Simulation summary

Task: estimate the r2SCAN+D4 result for BaLa5Te8 (space group I-4).
Answer: ΔHf -1.91 eV/atom

Q: What does HSE06 give for La₂ScInO₆ (space group P2₁/c) (at 9 GPa)?
A: The longest La bond length in the first coordination shell is 2.889 Å and the ΔV/V0 is -4.828 %.